DFT results

With r2SCAN, we obtain for the (150) face of layered perovskite Sr2Nb2O7 [No. 36] (outermost layer SrO2, subsurface Nb) a perpendicular relaxation of the outermost strontium atoms away from the slab's central plane of -0.21 angstrom.